Calculated properties

With optB88-vdW, we obtain for CdMgAs4 (F222, orthorhombic) (remark: doubtful: it includes the strain energy of another functional's geometry) an energy of mixing from CdAs2 and MgAs2 in the I4122 structure of 2.534 meV/atom.